r²SCAN gives a Ga atom (bonded to 5 O; to 6 O without the defect; 2.35 Å from the defect) at an O vacancy holding one H (charge +1; as H on metal; the missing O was bonded to 3 Ga; nearest metals Ga at 1.7 Å, Ga at 1.9 Å, Ga at 2.4 Å, Ga at 3.6 Å and Ga at 3.8 Å) in amorphous indium gallium zinc oxide with an atomic ratio of In:Ga:Zn = 1:4:1 (remark: such values missed their lab check; a learned potential made the glass) a ⁷¹Ga quadrupolar coupling constant C_Q of 14.3 MHz and an asymmetry η_Q of the quadrupole coupling tensor of 0.39.
LC-ωPBE-D3(BJ)/SMD//B3LYP-D4 predicts that the aqueous cleavage of the Ge-Ge bond of GeH2-Ge on an edge of a ten-atom cage cut from germanium and capped with H, as on a (100) face (a cluster model of germanium) by OH⁻ (3 further explicit waters, etchant at 1 mol/L, direct path with no adduct) (remark: this method missed its lab check) has a relative Gibbs energy of the pre-reactive complex (25 °C, separated reactants as zero) of 23.1 kJ/mol, a G(TS1) − G(separated reactants) for Ge–O formation, Ge–Ge cleavage and H transfer at 25 °C of 99.6 kJ/mol, a ΔG of the intermediate vs. separated reactants (bond broken, new group bound to the center, 25 °C) of 98.4 kJ/mol, a G_rel of the 2nd TS (H transfer, 25 °C, reference: reactants at infinite separation) of 128.0 kJ/mol and a G_rel of the product complex (25 °C, reference: infinitely separated reactants) of 58.7 kJ/mol.
collision-limit rate theory on PW6B95-D3(BJ)//ωB97X-D3(BJ) gives the gas-phase protolysis YCl3 + CH3CH(CH3)OH → Y(CH3CH(CH3)O)Cl2 + HCl (remark: the same calculation in ωB97M-V missed its lab check on rates; no saddle was found, and the real rate may be far lower; the pair may be trapped as a complex) a log10 of an upper limit on the rate constant (cm³ molecule⁻¹ s⁻¹) at 100 °C in the high-pressure limit of -13.9, a log10 of an upper limit on the rate constant (cm³ molecule⁻¹ s⁻¹) at 200 °C in the high-pressure limit of -13.1, a log10 of an upper limit on the rate constant (cm³ molecule⁻¹ s⁻¹) at 300 °C in the high-pressure limit of -12.6 and a log10 of an upper limit on the rate constant (cm³ molecule⁻¹ s⁻¹) at 400 °C in the high-pressure limit of -12.2.
HSE06 ΔSCF predicts that a Ge atom (bonded to 3 Si at 2.42 to 2.49 Å; 2.0 Å from the defect's centre; 0.8 Å into the Si0.5Ge0.5 from the interface) at a Si vacancy (charge -1; spin moment 1 μB; 2.1 Å into the Si0.5Ge0.5 from the interface) in a stack of fully strained Si0.5Ge0.5 on Si(001) (remark: atoms' shifts narrowly missed their lab check; one small model of the interface; the mean of any spin-split line) has a Ge 2p XPS chemical shift relative to the average binding energy inside defect-free Si0.5Ge0.5 of -0.89 eV.
r²SCAN gives the nitrogen–silicon complex (N_O–Si_La) in A-lanthanum oxide (charge +3, at a 4-fold site of O, C1 symmetry, local vibrational mode: the 5th highest of 5, shared by the defect's N and Si) a fraction of the mode's kinetic energy localized on the defect's N atom of 0.60, a fraction of the mode's kinetic energy localized on the defect's Si atom of 0.24, a fractional contribution to the mode's kinetic energy from the larger contributor of 2 oxygen atoms 1.63 Å from the defect's silicon of 0.04, a fraction of the mode's kinetic energy on one O atom 1.37 Å from the defect N atom of 0.04, a fractional contribution to the mode's kinetic energy from the smaller contributor of 2 oxygen atoms 1.63 Å from the defect's silicon of 0.04 and an angle of the mode eigenvector to the crystallographic c axis at the defect's nitrogen atom of 76 deg.
HSE06 gives an O vacancy near the interface of HfO2/SiO2 on Si(001) (0.4 Å deep in a-SiO2 beyond interface no. 3 (second interface of SiO2 with HfO2), 2 Hf and 1 Si around the site) (remark: one site in one model; a metastable level; not converged with the cell's size; this method missed its lab check) a trap energy E_T − E_V for the +2/+1 transition, referenced to the Si valence band of 0.98 eV, a trap level depth E_c − E_t for the +2/+1 transition, relative to E_c of silicon of 0.14 eV, a (+2/+1) charge transition level above the VBM of amorphous HfO2 of 4.20 eV, a trap depth below the conduction band of amorphous HfO2, +2/+1 transition of 1.36 eV, a (+2/+1) charge transition level above the VBM of amorphous SiO2 of 4.83 eV and a trap depth below the conduction band of amorphous SiO2, +2/+1 transition of 2.64 eV.
r2SCAN+rVV10 gives a SnSSe/PtSe2 van der Waals bilayer sliding from AbC AcB to AbC BaC stacking, upper SnSSe layer with S facing PtSe2, Se facing vacuum and Sn in between (stacking written from the bottom layer up, anion sites capitalized, lattice mismatch fully accommodated by strain) (remark: not checked against measurements) an interlayer binding energy per area in AbC BaC stacking of 17.34 meV/Å^2, an energy barrier to interlayer sliding away from AbC BaC stacking of 23.29 meV per unit cell, an area-normalised sliding barrier from the AbC BaC stacking of 1.954 meV/Å^2, an energy barrier to interlayer sliding away from AbC AcB stacking of 12.45 meV per unit cell and a peak shear stress τ_max, sliding from the AbC BaC stacking of 406 MPa.
G0W0@ωB97X-D3(BJ)//ωB97X-D3(BJ) gives gaseous SiCl(OEt) (name: chloro(ethoxo)silicon) (remark: not checked against measurements) a binding energy of the occupied level numbered 9 from the HOMO, degenerate sets counted once of 21.3 eV, a binding energy of the occupied level numbered 10 from the HOMO, degenerate sets counted once of 24.7 eV, a binding energy of the occupied level numbered 11 from the HOMO, degenerate sets counted once of 24.8 eV and a binding energy of the occupied level numbered 12 from the HOMO, degenerate sets counted once of 31.6 eV.
HSE06 predicts that interstitial Pd in α-quartz GeO2 (P3121) (in the lowest form on its migration path) (remark: a rival form or path lies close; not checked against measurements) has a relaxation volume ΔV_rel of the +2 charge state, Fermi energy at the valence band edge of 4.2 Å^3 and a relaxation volume of the defect with charge +2, electron chemical potential at the CBM of 22.1 Å^3.
r2SCAN+rVV10+SOC gives an adatom of Zr on free-standing monolayer h-BN (remark: the electrons may not be bound; its spin or shape changed in this method; such values missed their lab check) an ε(0/-1) − E_v of 4.91 eV and a vacuum-referenced (0/-1) charge transition level of -1.13 eV.
PBEsol on HSE06 geometries gives an O vacancy (charge +2; 4.6 Å into the amorphous SiO2 from the interface; nearest its centre are O at 2.5 Å, O at 2.8 Å and Si at 3.2 Å) in a stack of SiO2 on 4H-SiC(1-100) (remark: atoms' shifts narrowly missed their lab check; one small model of the interface; atoms move off their sites) a defect-induced initial-state O 1s CLS of a single atom at 2.5 Å from the centre of the defect of 1.33 eV, a defect-induced initial-state O 1s CLS of a single atom at 2.8 Å from the centre of the defect of 0.81 eV, a defect-induced initial-state Si 2p CLS of a single atom at 3.2 Å from the centre of the defect of 1.52 eV, a defect-induced initial-state O 1s CLS of a single atom at 3.2 Å from the centre of the defect of 1.09 eV, a defect-induced O 1s XPS binding energy shift in the initial-state approximation for the one atom of the lower-valued of 2 types located 3.4 Å from the center of the defect of 0.99 eV and an initial-state contribution to the defect-induced O 1s binding-energy shift ΔE_B of an individual atom 3.4 Å from the defect center (algebraically higher of 2 distinct shifts at that distance) of 1.79 eV.
DD-PBE0 on HSE06 geometries gives Y on Hf's site next to Zr on Hf's site in monoclinic HfO2 (P21/c) (charge 0, spin 1/2, about C1 symmetry, nucleus: O with 2 Hf at 2.14 to 2.16 Å and 1 Y at 2.37 Å, with the most spin) an isotropic ¹⁷O HFCC of -41.1 MHz, an anisotropic part b of the ¹⁷O hyperfine interaction (A∥ = a_iso + 2b) of -116 MHz, a ¹⁷O quadrupolar coupling constant C_Q of -13.9 MHz and a spin density integrated over the atom's Voronoi cell of 0.775 electrons.
ωB97X-D3(BJ) gives the transition state of the gas-phase abstraction IrCl(CO)3 + SiH3 → Ir(CO)3 + SiH3Cl (doublet path) an absolute value of the imaginary frequency of 150 cm^-1, an iridium–silicon interatomic distance for the additional bond joining the reactants of 2.64 Å, a Mayer bond order of the additional Ir–Si bond between the two reactants of 0.47, a Hirshfeld group charge Q of the atoms originating from the first reactant of -0.03 e and a spin density summed over the first reactant's atoms of 0.90.
HSE06 on r2SCAN geometries predicts that an O atom (bonded to 1 In and 2 Zn; 3.22 Å from the defect) at interstitial H (charge -1; as H on metal; nearest metals In at 1.9 Å, In at 1.9 Å, Ga at 3.2 Å, Ga at 3.3 Å and Ga at 3.3 Å) in amorphous In-Ga-Zn oxide (In:Ga:Zn = 3:1:1) (remark: such values missed their lab check; a learned potential made the glass; usually not the lowest form at this charge) has a C_Q (e²qQ/h) of ¹⁷O of 5.23 MHz.
transition-state theory with Eckart tunneling on ωB97M-V//ωB97X-D3(BJ) predicts that Pt(CH3)2(CO)2 + CH3 → Pt(CH2)(CH3)(CO)2 + CH4 (abstraction, gas phase) (remark: not checked against measurements) has a log10 of the ratio of reaction rate to collision rate at 100 °C in the high-pressure limit of -9.8, a log10 of the ratio of reaction rate to collision rate at 200 °C in the high-pressure limit of -8.8, a log10 of the ratio of reaction rate to collision rate at 300 °C in the high-pressure limit of -8.0 and a log10 of the ratio of reaction rate to collision rate at 400 °C in the high-pressure limit of -7.4.
optB86b-vdW on r2SCAN geometries gives vacancy-mediated migration of antimony in niobium nitride (NbN) (P-6m2) (substituting for Nb, as a complex with a vacant Nb site) (remark: not checked against measurements; activation energies built on it missed their lab check) a barrier to migration parallel to the (001) plane of 2.99 eV, an E_m (3D), upper bound of 3.41 eV and a peak energy of the highest impurity–vacancy exchange step, measured from the most strongly bound impurity–vacancy pair of 1.46 eV.
rev-vdW-DF2 predicts that HF on the Si-terminated PtSi(011) surface (axes b < a < c) with a precoverage of 5.1 F per nm² (cell cross-section 1.58 nm^2) has an adsorbate net charge from Bader charge analysis of -0.02 e, an adsorbate-induced work function change of -0.03 eV and a wavenumber of the stiffest harmonic adsorbate mode of 3754 cm^-1.
r²SCAN gives the antipolar Pbca phase of Hf0.5Zr0.5O2 with Ca substituted on 6.25% of the cation sites and 3.12% of the O sites vacant for charge compensation (film constrained in plane to the (001) net of the polar phase, biaxially strained by -2%, own lowest-energy orientation, alloy modeled by one Hf15Zr15Ca2O62 SQS) (remark: not checked against measurements) a calculated electronic band gap (counting any defect levels) of 4.2 eV.
r2SCAN+rVV10 predicts that HCOOH on the 2×1 reconstructed Ge(100) surface terminated by one Cl per dimer atom (molecular adsorption, coverage 0.78 nm⁻²) has a Q_Bader(adsorbate), net of -0.03 e and an adsorption-induced change in vacuum level, ΔE_vac of -0.33 eV.
PBEsol ΔSCF on r2SCAN+rVV10 geometries predicts that a Sn atom (in a molecule with no bond to the surface; bonded to 4 N) of intact adsorbed Sn(NMe2)4 on NH2/NH-terminated β-Si3N4(0001) with 6.0 NH2 nm⁻² and 6.0 NH nm⁻² (surface coverage 0.67 nm⁻²) (remark: its lab check passed, but had no case like this; its calibration, in a metal, may not carry over) has a Sn 3d5/2 BE (vs. E_vac of the adsorbate-free surface, one-point calibration to experiment) of 490.91 eV.
r²SCAN gives an extra Re atom in amorphous W36Si14N50 (relaxed from the largest voids, mean over sites) (remark: this method missed its lab check; a learned potential made the glass; the glass settled further at some sites; single hops understate the barrier to diffusion) a lowest barrier for a single hop of 1.35 eV and a dissolution energy at the saddle point of the lowest-barrier hop, relative to bulk Re of 2.65 eV.
LDA gives tetragonal Hf0.5Zr0.5O2:Al,P (P42/nmc, 3.12% Al and 3.12% P relative to all cations) (stress-free, Hf15Zr15AlPO64 SQS supercell, one configuration) (remark: not checked against measurements; the cell is held, and may deform if free) a mean optical dielectric constant of 5.27.
binary-encounter-Bethe (BEB) theory on G0W0 levels//ωB97X-D3(BJ) predicts that gaseous SF4 (name: sulfur tetrafluoride) (remark: not checked against measurements) has a 15 eV total electron ionisation (EI) cross-section of 0.0964 Å², a 20 eV total electron ionisation (EI) cross-section of 0.895 Å², a 30 eV total electron ionisation (EI) cross-section of 3.10 Å², a 50 eV total electron ionisation (EI) cross-section of 5.66 Å², a 70 eV total electron ionisation (EI) cross-section of 6.80 Å² and a 100 eV total electron ionisation (EI) cross-section of 7.35 Å².
r2SCAN on HSE06 geometries predicts that Hg on C's site in C (Fd-3m) (charge 0, spin 1, about C2v symmetry, nucleus: C with 3 C at 1.49 to 1.50 Å and 1 Hg at 1.96 Å, with the most spin, mean of 2 alike) (remark: in a test radical the isotropic part was over 25% off the all-electron value) has an A_iso(¹³C) of 46.0 MHz and a dipolar part of the ¹³C hyperfine interaction, (A∥ − A_iso)/2 of 26.9 MHz.
ωB97X-D3(BJ) gives the transition state of the gas-phase protolysis Ti(NH2)Br3 + NH3 → Ti(NH2)2Br2 + HBr (singlet path) a r_Ti–Br (breaking bond) of 3.80 Å, a Mayer bond index of the breaking Ti···Br bond of 0.09, a r_H–N (breaking bond) of 1.44 Å, a Mayer bond index of the breaking H···N bond of 0.27, a length of the forming Ti–N bond of 1.95 Å and a BO_Mayer(Ti–N) of the forming bond of 0.94.
harmonic transition-state theory on RPBE//rev-vdW-DF2 gives the reaction SiClF3* → SiClF2* + F* on Mo/Si-terminated tetragonal MoSi2(110) (remark: DFT didn't follow the whole path) a common logarithm of the rate constant of the back reaction in s⁻¹ per site, at 300 °C and unit coverages of 1.8 and a log₁₀ of the surface reaction probability per collision from the gas phase at 300 °C of -12.3.
r2SCAN+rVV10 gives a cluster of 4 Sn atoms on a 4H-SiC(0001) surface whose top-layer Si atoms are each terminated by a single H (most stable isomer lying flat on the surface) a minimum intra-cluster Sn-Sn bond length of 2.83 Å, a shortest distance to a surface H atom of 2.85 Å, a cluster charge by Bader (QTAIM) partitioning of 0.06 e, a net spin magnetization of the cluster by Hirshfeld partitioning of 0.0 μ_B and an adhesion energy relative to the free cluster frozen in its supported geometry (positive = bound) of 0.53 eV.
r2SCAN+rVV10 predicts that the ligand transfer F* + SiCl3(CH3) → Cl* + SiFCl2(CH3), which hands Cl to a top Mg atom (originally bonded to 5 F) on (110) MgF2 surface (1.58 nm^2 surface supercell) (remark: the ligand ends on another atom) has a Cl···Mg distance in the product between the atoms meant to bond of 3.80 Å.
r²SCAN gives an In vacancy close to the interface between HfO2 and the In-terminated InAs(001) surface (3.5 Å into the InAs from interface 2, the lower cation-terminated (001) face of InAs against HfO2, at a site bonded to 4 As, Fermi level at the VBM of InAs, against tetragonal In) (remark: one site in one model; a nearby site is lower; a lower state of another sort isn't counted; not checked against measurements) a formation energy of the -3 charge state of 4.03 eV.
rev-vdW-DF2 predicts that outward hopping of S atoms at the stepped (211) facet of Ir (1.4 × 10¹⁴ S atoms/cm², migration from the most favorable site 2.15–4.3 Å deep to the most favorable one no deeper than 2.15 Å) (remark: not checked against measurements; metastable, as a structure with a displaced host atom lies over 1 eV lower; the saddle leads to a state with a displaced host atom; not the effective barrier, as the route passes a lower minimum that would trap the atom) has an E_TS − E_IS without zero-point energy of 0.16 eV.
r²SCAN predicts that a niobium-for-aluminum substitution in CuAu-I GaAlAs2 (alloy with ordered site occupancies) has a Bader charge of the Nb atom in charge state +2 of 1.47 e, a Bader charge of the Nb atom in charge state +1 of 1.37 e and a Bader charge of the Nb atom in charge state 0 of 1.23 e.
RPBE//rev-vdW-DF2 gives the reaction (CH3)2NNH2* → N(CH3)2* + NH2* on Ru(0001) precovered with 1.3 hfac per nm² (1.59 nm² cell, hfac: hexafluoroacetylacetonate) an energy barrier for the surface reaction from the adsorbed initial state of 0.52 eV.